Calculated properties

Calculations on boundary diffusion of O in hcp Ti along the (11-21)[1-100] symmetric tilt boundary with RPBE (remark: the same calculation in r2SCAN missed its lab check) yield an energy of the segregated solute minus that at its most stable site in bulk Ti of -0.01 eV.